First-principles data

With r²SCAN+D3(BJ), we obtain for C2F6O in P21/m (remark: doubtful: it includes the strain energy of another functional's geometry) a ΔHf of -1.31 eV atom⁻¹.
With PBEsol+D3(BJ), we obtain for Ba₂Mg₄GaSn₃ in No. 115 (remark: doubtful: it includes the strain energy of another functional's geometry) a ΔHf of -0.50 eV atom⁻¹.
With r²SCAN, we obtain for Ta₂NbSiC₄ in No. 156 a ΔHf of -0.09 eV atom⁻¹.
With r²SCAN-L, we obtain for SnGe2STe2 in P-3m1 (remark: doubtful: it includes the strain energy of another functional's geometry) a ΔHf of -0.11 eV atom⁻¹.
Calculations on Rh₂Ni in No. 12 with r²SCAN yield a ΔHf of 0.04 eV atom⁻¹.
With PET-MAD-S 1.6 (machine-learned potential), we obtain for Mg₅S₃Te₂ in No. 71 a ΔHf of -1.35 eV atom⁻¹.
Calculations on C₂H₁₂B₂N₂ in No. 14 with rVV10 yield a ΔHf of -0.26 eV atom⁻¹.
With GGA-PBEsol, we obtain for Sc2CoSiGe in C2/m a ΔHf of -0.91 eV atom⁻¹.
Calculations on wurtzstannite Cu₂ZnSnSe₄ with r²SCAN yield a ΔHf of -0.47 eV atom⁻¹. When Cu2ZnSnSe4 (I-4) is measured, the formation enthalpy is -391.91 kJ/mol (298 K, calorimetry from elements).
Calculations on K2CuAgHf2S6 in Amm2 with rev-vdW-DF2 yield a ΔHf of -1.34 eV atom⁻¹.
Calculations on Ta2Pt2SiGe in Pm with r²SCAN yield a ΔHf of -0.46 eV atom⁻¹.
With SevenNet-0 (machine-learned potential), we obtain for Hf₂FeCoNi₂GaAl in No. 25 a ΔHf of -0.55 eV atom⁻¹.
With LDA, we obtain for C3H20N4Se10 in Fmm2 (remark: doubtful: it includes the strain energy of another functional's geometry) a ΔHf of -0.17 eV atom⁻¹.
Calculations on BaSiOSe₂ in No. 19 with r²SCAN yield a ΔHf of -2.09 eV atom⁻¹.
With HSE, we obtain for Ba₂Mg₄CoPt in No. 6 (remark: doubtful: it includes the strain energy of another functional's geometry) a ΔHf of -0.28 eV atom⁻¹.
Calculations on PbGe₄S₃Te₂ in No. 107 with GGA-PBEsol yield a ΔHf of -0.20 eV atom⁻¹.
With PET-OMAD-S (machine-learned potential), we obtain for SnSi₆C₃Ge₄ in No. 44 a ΔHf of 0.29 eV atom⁻¹.
Calculations on HgAlInSe₂Te₂ in No. 5 with MACE-MPA-0+D3(BJ) (machine-learned potential) yield a ΔHf of -0.43 eV atom⁻¹.
With mBEEF, we obtain for Mg₃HgZnS₅ in No. 160 (remark: doubtful: it includes the strain energy of another functional's geometry) a ΔHf of -1.18 eV atom⁻¹.
Calculations on IrCoSi in P4/nmm with LDA yield a ΔHf of -0.45 eV atom⁻¹.
With r²SCAN+rVV10, we obtain for Rb₂KNF₆ in No. 225 a ΔHf of -1.76 eV atom⁻¹.
With WC, we obtain for ZrVCu₂Si₄ in No. 99 (remark: doubtful: it includes the strain energy of another functional's geometry) a ΔHf of -0.46 eV atom⁻¹.
With HSE, we obtain for Nb₂MoSe₄Te₂ in No. 156 (remark: doubtful: it includes the strain energy of another functional's geometry) a ΔHf of -0.78 eV atom⁻¹.
Calculations on Ga₄Sb₃As₇ in No. 146 with MACE-MPA-0 (machine-learned potential) yield a ΔHf of -0.05 eV atom⁻¹.